We ran r²SCAN with HSE06 band edges on interstitial Al in rhombohedral BaTiO3 (space group R3m) (remark: a lower state may be missing) and found that its zero-phonon line for hole capture in charge state +2 is 3.39 eV, its reorganisation energy λ for hole capture by a centre of charge +2 is 0.85 eV, its average vibrational quantum for hole capture by a center of charge +2 is 74 meV, its lower limit of the Huang-Rhys parameter for hole capture at q = +2 is 11.6, its classical NMP hole-capture barrier (initial charge state +2) is 1.89 eV and its spectral width of the emission at T = 300 K (h⁺ capture, initial q = +2) is 0.63 eV.

We ran DD-RSH-CAM on the point defect C_Al in AlSb (aluminum antimonide) (remark: this method missed its lab check on levels) and found that its zero-phonon line for hole capture in charge state -1 is 1.06 eV, its reorganisation energy λ for hole capture by a centre of charge -1 is 0.10 eV, its average vibrational quantum for hole capture by a center of charge -1 is 35 meV, its lower limit of the Huang-Rhys parameter for hole capture at q = -1 is 2.8, its classical NMP hole-capture barrier (initial charge state -1) is 2.34 eV and its peak emission energy Eem for hole capture at charge -1 (if radiative) is 0.96 eV.

We ran r²SCAN with HSE06 band edges on the point defect In_Pb in macedonite (PTO) (remark: this method missed its lab check on levels) and found that its zero-phonon line for hole capture in charge state -1 is 1.94 eV, its reorganisation energy λ for hole capture by a centre of charge -1 is 1.07 eV, its average vibrational quantum for hole capture by a center of charge -1 is 35 meV, its lower limit of the Huang-Rhys parameter for hole capture at q = -1 is 30.4, its classical NMP hole-capture barrier (initial charge state -1) is 0.18 eV and its spectral width of the emission at T = 300 K (h⁺ capture, initial q = -1) is 0.59 eV.

When the point defect Tiᵢ in ordered In₀.₇₅Al₀.₂₅As (space group P-43m, No. 215) (alloy with ordered site occupancies) is calculated with DD-RSH-CAM (remark: a lower state may be missing; this method missed its lab check on levels), the ZPL of the conduction-band-to-defect transition (initial charge state +3) is 0.80 eV, the relaxation energy for electron capture in charge state +3 is 0.15 eV, the mean phonon energy of the q → q − 1 electron-capture transition with q = +3 is 28 meV, the S (Huang–Rhys, lower bound) for e⁻ capture at q = +3 is 5.5, the classical barrier for electron capture by multiphonon emission at a center of charge +3 is 0.70 eV and the peak emission energy Eem for electron capture at charge +3 (if radiative) is 0.65 eV.